crystal	system	functional	remark	q(E_F = E_VBM), a-In3GaZn2O8 [e]
an O vacancy with added N near the interface of amorphous HfO2 on amorphous In3GaZn2O8	6.4 Å into the amorphous In3GaZn2O8 from interface 1	r2SCAN meta-GGA	one site in one model; shallow levels aren't counted; the defect moves or rebonds away from this site; includes a wider rearrangement of the stack; a more oxidized form may be more stable; its depth differs with its charge	5